Calculated properties

[PBE0-D3(BJ)/SMD//B3LYP-D4] aqueous reaction CH3COOH + Ga(OH)2(NHGa(OH)2(H2O))(H2O) → Ga(OH)2(OC(O)(CH3))(H2O) + Ga(OH)2(NH2)(H2O), 1 M in pure H2O, no dissociation, no explicit solvent waters (remark: checked against only a few measurements): ΔG at 25 °C = -24.8 kJ/mol
[PBE0-D3(BJ)//ωB97X-D3(BJ)] electron-impact ion-pair formation from gas-phase GeF2Br2 giving GeF2Br⁺ and Br⁻ (remark: not checked against measurements): thermochemical threshold Eth(0 K) = 9.19 eV
[dielectric-dependent range-separated hybrid r²SCAN] N on Se's site beside N on Se's site across the layer in free-standing monolayer 2H-WSe2: equilibrium charge state at midgap = 0.00 e, most positive stable charge state = 0.00 e, most negative stable charge state = -2 e
[r2SCAN] polar orthorhombic (Pca21) Hf0.5Zr0.5O2 with Ge on 6.25% of the cation sites, (111) film at -2% biaxial strain, one quasi-random Hf15Zr15Ge2O64 cell (remark: not checked against measurements): calculated band-gap energy (counting any defect levels) = 4.45 eV
[TASK] O vacancy in the vicinity of the a-InGaZnO4/a-SiO2 interface (model no. 2), interface 1, depth 0.5 Å into a-InGaZnO4, CN(In) = 1, CN(Si) = 1, CN(Zn) = 1 (remark: one site in one model; includes a wider rearrangement of the stack; not converged with the cell's size; a lower structure may be missing; the same calculation in HSE06 missed its lab check): spacing of the (q/q−1) and (q+1/q) charge transition levels, U_eff = ε(q/q−1) − ε(q+1/q), at q = +1 = -0.56 eV
[PBEsol on HSE06 geometries] monoclinic zirconium dioxide [P21/c, #14], V(O)-C(O) complex, net charge -1, electron spin 1/2, host O sites with 4 bonds to Zr averaging 2.21 Å and 3 averaging 2.09 Å, symmetry close to C1: net spin magnetization summed over all C sites = 0.05 electrons, net spin magnetization summed over all O sites = 0.26 electrons, net spin magnetization summed over all Zr sites = 0.69 electrons
[ωB97M-V//ωB97X-D3(BJ)] gas-phase dissociation tfac⁺ (rearranged) → CH3C(O)CHCCF3⁺ (as loosely held pieces) + O, parent molecule: the neutral radical of the trifluoroacetylacetonato ligand (remark: not checked against measurements): dissociation energy (T = 0 K) = 4.18 eV
[TASK on r²SCAN geometries] N-doped 4H-SiC (P6₃mc, 1.3×10²¹ cm⁻³, 2.78% of C sites substituted), ordered array of neutral impurities on hexagonal (h) sites, 4 nearest-neighbor Si, pure host's r2SCAN lattice, local symmetry 3m, spin-orbit coupling neglected (remark: not checked against measurements; another form is close in energy, and other methods may prefer it): EF − EC (undoped host with the same number of electrons in jellium) = 0.433 eV
[PBE0-D3(BJ)] gaseous [Sc(OH)3]2: r_min(Sc–O), centre to ligand = 1.869 Å, d_max(Sc-O), center to ligand = 2.080 Å, q(Sc) of the central atom, IAO = 1.44 e, central-atom Sc charge from Bader charge analysis = 2.14 e, interatomic distance between the two central atoms = 3.213 Å
[ωB97M-V//ωB97X-D3(BJ)] the gas-phase ligand exchange WF6 + SiH(CH3)3 → WHF5 + SiF(CH3)3: Eckart transmission coefficient for the highest-energy transition state at 100 °C = 1, Eckart transmission coefficient for the highest-energy transition state at 200 °C = 1, Eckart transmission coefficient for the highest-energy transition state at 300 °C = 1, Eckart transmission coefficient for the highest-energy transition state at 400 °C = 1
[HSE06 on r²SCAN geometries] amorphous InGaZnO_x (In/Ga/Zn molar ratio 1/2/1), Zn atom (bonded to 5 O at 1.95 to 2.21 Å), quenched sample no. 2, free of defects (remark: such values missed their lab check; a learned potential made the glass): nuclear quadrupole coupling constant C_Q of ⁶⁷Zn = -22.9 MHz
[HISS] a-InGaZnO (In:Ga:Zn = 2:1:1) with one O atom replaced by N, on O site, pre-defect bond distances 1.97 Å to Zn and 2.16/2.18/2.26 Å to In (remark: a learned potential made the glass; not checked against measurements, and a related check on crystals missed; one site in one model): (+1/-1) charge transition level below the CBM = 1.34 eV, (+1/-1) charge transition level above the VBM = 2.02 eV
[r2SCAN] low-density amorphous InGaZnO4 (5.53 g/cm³), Zn atom (bonded to 4 O; 1.99 Å from the defect) at an O vacancy (charge +2; the missing O was bonded to 2 In, 1 Ga and 1 Zn; nearest metals Ga at 2.0 Å, Zn at 2.0 Å, In at 2.2 Å, In at 2.7 Å and In at 2.8 Å) (remark: not checked against measurements; a learned potential made the glass; without the cell's charged background, about 0.2 eV higher per unit of positive charge; with the core hole its sign may differ): initial-state ΔBE(Zn 1s) vs. the Zn mean in the defect-free film = 0.53 eV, Zn 1s binding energy shift in the initial-state approximation, relative to the same atom without the defect = 0.59 eV
[r²SCAN with HSE06 band edges] wurtzite aluminum nitride, Mo(i), chemical potentials referenced to the elemental phases (remark: a lower state may be missing; an unsure finite-size correction; not checked against measurements): formation energy (EF = Eg/2) = 9.11 eV, thermodynamically stable charge state at EF = E_VBM + Eg/2 = 2 e
[r²SCAN+rVV10] a free-standing (101) film of 4 cation layers cut from polar orthorhombic (Pca21) Hf0.5Zr0.5O2, polar axis c, Hf and Zr in alternate planes, bare (remark: this method missed its lab check): interlayer relaxation between cation layers 1 and 2 relative to the bulk (numbered from the positive polar surface) = -27.2 %, interlayer relaxation between cation layers 2 and 3 relative to the bulk (numbered from the positive polar surface) = 17.1 %, interlayer relaxation between cation layers 3 and 4 relative to the bulk (numbered from the positive polar surface) = -16.1 %
[HSE06-D3(BJ)//r²SCAN+rVV10] bare Ge(001)-2×1 surface, reaction PH3(g) → PH2* + H* (dissociative adsorption; PH2 goes to the Ga atom and H to the Ge atom) at the two atoms of one dimer (bare Ge and bare Ga), surface cell area 2.56 nm² (remark: not checked against measurements; the adsorbed state is at another site): reactant adsorption energy (negative if bound) = -1.14 eV
[PBEsol ΔSCF on r²SCAN+rVV10 geometries] clean C54-TiSi2(001), surface Ti atom (bonded to 7 Si, and to O of the adsorbate; 0.1 Å above the adsorbate-free surface's top heavy atom) beside intact adsorbed AlMe2(OiPr), adsorbate coverage of 0.64 per nm² (remark: its lab check passed, but had no case like this; the thin slab distorts; the surface is metastable, as it has a lower form; a bond of the surface opens): Ti 2p3/2 BE shift from the substrate signal = 0.75 eV
[r2SCAN] cobalt monosilicide [P213, #198], C(i), another low-energy site, C coordinated by 3 Co and 3 Si, 1.77 Å from the closest ideal Si lattice site: d_min(C-Co) = 1.86 Å, d_min(C-Si) = 1.91 Å
[HSE06 on r²SCAN+rVV10 geometries] lanthanum-doped Hf0.5Zr0.5O2, antipolar orthorhombic phase (Pbca), 6.25% of cation sites doped, 1.56% of oxygen sites vacant as compensation, epitaxial constraint: polar phase (111), biaxial strain +3%, orientation of lowest energy for this phase, 1 SQS, Hf15Zr15La2O63 (remark: not checked against measurements): energy relative to the polar orthorhombic Pca2_1 film = -6.4 meV per formula unit
[RPBE//r²SCAN+rVV10] initially bare Mo(110), after adsorbing 4.8 Br per nm², removal of one surface atom as MoBr4(g), 0.84 nm² cell (remark: not checked against measurements; an upper bound): minimum removal energy over the sites sampled, any ligands coming from the surface = 7.74 eV
[PBE0-D3(BJ)//ωB97X-D3(BJ)] MoCl2⁺ formation from gas-phase MoHCl2 (e⁻ + MoHCl2 → MoCl2⁺ + H + 2e⁻) (remark: not checked against measurements): thermochemical threshold Eth(0 K) = 11.02 eV
[r2SCAN] amorphous InGaZnO_x (In/Ga/Zn molar ratio 10/1/1), In atom (bonded to 6 O; 3.15 Å from the defect) at interstitial H (charge -1; as H on metal; nearest metals In at 1.9 Å, In at 2.2 Å, In at 2.6 Å, In at 3.2 Å and In at 3.3 Å) (remark: not checked against measurements; a learned potential made the glass; usually not the lowest form at this charge; without the cell's charged background, about 0.2 eV higher per unit of positive charge; with the core hole its sign may differ): initial-state ΔBE(In 1s) vs. the In mean in the defect-free film = 0.23 eV, In 1s binding energy shift in the initial-state approximation, relative to the same atom without the defect = 0.04 eV
[a mean-field microkinetic model on RPBE//rev-vdW-DF2 (worse than guessing on published processes)] thermal ALD of Rh on Rh(211) from Rh(CH2CHCH2)3, then O2, doses: 10 Pa for 2 s then 100 Pa for 10 s, with 5 s purges (remark: this model missed its lab check; every site acts as a step edge in the model; the precursor already loosens a ligand as it lands; the model has no sink for the precursor's carbon, so any that stays limits growth; saturation is unsure, as dense layers rebuild the surface): minimum ALD-window substrate temperature (50–400 °C scanned) = 175 °C
[r²SCAN ΔSCF on r²SCAN+rVV10 geometries] bare α-Al2O3(0001), surface Al atom (bonded to 3 O, and to N of the adsorbate; 0.3 Å above the adsorbate-free surface's top heavy atom) beside intact adsorbed N2H4, coverage 0.73 per nm² (remark: its calibration, in a metal, may not carry over): Al 2p3/2 core-electron binding energy (CEBE) from the adsorbate-free substrate's vacuum level on a scale anchored to one measured line = 78.30 eV
[r2SCAN] Σ9(11 11 -1)/(-1-11)[1-10] asymmetric tilt grain boundary of fcc aluminum: radius of the largest interstitial hole, to the nearest nucleus = 2.22 Å
[r2SCAN] wurtzite zinc oxide [P63mc, #186], As(O), lowest-energy configuration for each charge state (remark: not checked against measurements): (+1/0) charge transition level above the VBM = 0.55 eV, ∂(ε(+1/0) − E_VBM)/∂P = -10 meV/GPa, ∂(E_CBM − ε(+1/0))/∂P = 20 meV/GPa
[HISS] α-quartz silica [P3221, #154], Pd(Si), total spin moment of 1 μB in the +1 charge state and 2 μB in the 0 charge state (remark: the spin is unsure; a lower state was found; such values missed their lab check): emission FWHM at 0 K for electron capture in charge state +1 = 0.61 eV
[r²SCAN-D4//ωB97X-D3(BJ)] the gas-phase addition MoOCl4 + SiH2Cl2 → Mo(SiH2ClO)Cl5 (remark: not checked against measurements): activation enthalpy at 298 K relative to the separated reactants on the singlet surface = 90.6 kJ/mol
[DD-PBE0] O-site Cl in amorphous Ga-Zn mixed oxide ([Ga]:[Zn] = 1:1), in place of an O atom that had two Ga neighbors at 1.84 and 1.86 Å and one Zn neighbor at 1.94 Å (remark: a learned potential made the glass; not checked against measurements; one site in one model; includes a lasting rearrangement of the glass): (+1/-1) charge transition level below the CBM = 0.29 eV
[rev-vdW-DF2] CN on S's site in free-standing monolayer 2H-MoS2: equilibrium charge state at midgap = 0.00 e
[HSE06] near-interface oxygen vacancy in a-Al2O3/a-SiO2, interface 1, depth 0.5 Å into a-SiO2, CN(Al) = 1, CN(Si) = 1 (remark: one site in one model; this method missed its lab check): spacing of the (q/q−1) and (q+1/q) charge transition levels, U_eff = ε(q/q−1) − ε(q+1/q), at q = +1 = -1.24 eV
[ωB97M-V/SMD//B3LYP-D4] aqueous cleavage of the Si-N bond of Si(OH)3-NH2 (a cluster model of silicon nitride) by water (helped by acetic acid), microsolvated by 3 extra waters, 1 mol/L etchant, associative route (remark: this method missed its lab check; ωB97M-V's Si-N barriers are far below those from measured etch rates): gas-phase electronic contribution to the activation free energy at 25 °C = -19.0 kJ/mol, implicit solvation term in ΔG‡ (25 °C) = -30.5 kJ/mol, zero-point energy contribution to the Gibbs free energy of activation at 25 °C = 15.0 kJ/mol, thermal correction to ΔH‡ at 25 °C (ZPE not included) = -2.5 kJ/mol, -TΔS term in the Gibbs free energy barrier at 25 °C = 54.6 kJ/mol